* trigonal Pb$_2$CaF$_6$ [P$\bar{3}$], ion: Ca, by: vacancy, directions: 1: r2SCAN+rVV10 (on a learned potential's structures, which DFT didn't relax again where its forces were small, with any size correction from that potential's own relaxations) calcium vacancy migration energy 0.01 eV
* monoclinic AlGaCaO$_4$ [P2$_1$/m], ion: Ca, by: vacancy, directions: 1: r2SCAN (on a learned potential's structures, which DFT didn't relax again where its forces were small, with any size correction from that potential's own relaxations) calcium vacancy migration energy 0.38 eV
* Ca2LuNbO6 [P21/c]: r2SCAN (on a learned potential's structures, which DFT didn't relax again where its forces were small, with any size correction from that potential's own relaxations) calcium vacancy migration energy 2.66 eV
* trigonal CaH$_2$S$_2$ [P$\bar{3}$m1], ion: Ca, by: vacancy, directions: 1: r2SCAN (on a learned potential's structures, which DFT didn't relax again where its forces were small, with any size correction from that potential's own relaxations) calcium vacancy migration energy 0.63 eV
* trigonal Ca$_2$H$_2$S$_3$ [P$\bar{3}$m1], ion: Ca, by: vacancy, directions: 1: PBEsol (on a learned potential's structures, which DFT didn't relax again where its forces were small, with any size correction from that potential's own relaxations) calcium vacancy migration energy 0.51 eV
* monoclinic Co$_2$CaO$_4$ [P2$_1$/m], ion: Ca, by: vacancy, directions: 1: r2SCAN (on a learned potential's structures, which DFT didn't relax again where its forces were small, with any size correction from that potential's own relaxations) calcium vacancy migration energy 0.41 eV